Simulation summary

* Ba3Sc4O9 in R-3m, Mn substituting for Sc (site 2 of 2), 1 in 12: r²SCAN+rVV10 net spin magnetisation per cell 4 Bohr magnetons, largest atomic spin magnetic moment 3.423 Bohr magnetons
* rhombohedral LaOH in #166, Cl_O center, on 1 of 8 sublattice sites: DFT (LDA) net spin magnetisation per cell 0.999 Bohr magnetons, largest atomic spin magnetic moment 0.094 Bohr magnetons
* thortveitite-type scandium digermanate, Ag_Ge center, on 1 of 6 sublattice sites: DFT-PBEsol net spin magnetisation per cell 1 Bohr magnetons, largest atomic spin magnetic moment 0.428 Bohr magnetons
* Cu2ZnSnO4 in C2/m, neutral Zn-on-Sn antisite, 32-atom cell: OFR2 (remark: doubtful: a missing or small moment may come from starting with too little spin, or none) net spin magnetisation per cell 0.001 Bohr magnetons, largest atomic spin magnetic moment 0.000 Bohr magnetons
* hexagonal CdZn2S3 in #186, Al_Zn center (site 2 of 2), on 1 of 16 sublattice sites: DFT-r2SCAN (remark: doubtful: the moment doesn't fit the electron count, so bands are partly filled on this k-mesh) net spin magnetisation per cell 0.551 Bohr magnetons, largest atomic spin magnetic moment 0.023 Bohr magnetons
* tetragonal Zr3SiO8 in #121, neutral V_Zr center (8-fold site), 24-atom simulation cell: optB86b-vdW (remark: doubtful) net spin magnetisation per cell 0.401 Bohr magnetons, largest atomic spin magnetic moment 0.162 Bohr magnetons
* tetragonal Ba2Sc2O5 in #123, Y_Ba center (8-fold site), on 1 of 8 sublattice sites: DFT-PBEsol (remark: doubtful) net spin magnetisation per cell 0.185 Bohr magnetons, largest atomic spin magnetic moment 0.005 Bohr magnetons
* orthorhombic trizinc divanadate in #64, Cu_V center, on 1 of 4 sublattice sites: DFT-r2SCAN net spin magnetisation per cell 4 Bohr magnetons, largest atomic spin magnetic moment 1.030 Bohr magnetons
* rhombohedral TiV2MoO6 in #146, Ta_Ti center, on 1 of 4 sublattice sites: WC (remark: doubtful) net spin magnetisation per cell 9 Bohr magnetons, largest atomic spin magnetic moment 1.754 Bohr magnetons
* trigonal hafnium tungstate in #164, Ta_W center, on 1 of 6 sublattice sites: DD-r²SCANH net spin magnetisation per cell 1 Bohr magnetons, largest atomic spin magnetic moment 0.771 Bohr magnetons
* 2H-ScCuO2 in P63/mmc, Cr substituting for Sc, 25% Cr: AM05 (remark: doubtful: the cell isn't fully relaxed) net spin magnetisation per cell 0.424 Bohr magnetons, largest atomic spin magnetic moment 0.322 Bohr magnetons
* trigonal ordered Ga0.75Al0.25P0.25As0.75 in #156, neutral V_Ga center (next to 3 As and 1 P), 32-atom simulation cell: PBEsol+SOC (remark: doubtful) net spin magnetisation per cell 0.918 Bohr magnetons